r²SCAN, quasi-harmonic to first order gives MgSiAs2 (space group Pna21) an axial thermal expansivity (1/c)(dc/dT) at 300 K from the r2SCAN meta-GGA of 3.5 10⁻⁶/K. r²SCAN, quasi-harmonic to first order gives rhombohedral LuCuO₂ (space group R3̄m, no. 166) an axial thermal expansivity (1/c)(dc/dT) at 300 K from the r2SCAN meta-GGA of -1.2 10⁻⁶/K.